DFT results

At the WC level, Au5Cu [P4/mmm] shows a calculated band gap of 0.00 eV.

According to r²SCAN, orthorhombic cesium palladium selenide (Cs2PdSe2) [Immm, orthorhombic] (remark: without LO-TO splitting) has a highest optical phonon frequency at Γ of 227 cm⁻¹.

According to r²SCAN, La2Si [Cmcm] has an average DOS within approximately ±0.2 eV of the Fermi level of 0.831 states/eV per atom, a directionally averaged bare plasma frequency of 2.155 eV and a directionally averaged resistivity–mean free path product of 35.85 10⁻¹⁶ Ω m².

According to HSE, orthorhombic CuPtSbS2 [Cmc2_1, orthorhombic] (remark: doubtful: it includes the strain energy of another functional's geometry) has an E_form of -0.47 eV/atom.

According to r²SCAN, hexagonal Pd2CuZn6 intermetallic [P-62m, hexagonal] has an average DOS within approximately ±0.2 eV of the Fermi level of 0.245 states/eV per atom.

According to GGA-PBEsol, HfMoP [P-62m] has a phonon-limited basal-plane resistivity at 300 K of 64.28 μΩ-cm, a phonon-limited electrical resistivity ρc at 300 K of 26.71 μΩ-cm, an electron-phonon coupling parameter of 0.256 and a mean free path le of conduction electrons at 300 K of 6.884 nm.

According to rVV10, hexagonal hafnium zirconium carbide (Hf3ZrC4) [P-6m2, hexagonal] has an average DOS within approximately ±0.2 eV of the Fermi level of 0.159 states/eV per atom.

According to optB88-vdW, tetragonal GaAsS4 [I-4, tetragonal] (remark: doubtful: it includes the strain energy of another functional's geometry) has an E_form of -0.36 eV/atom.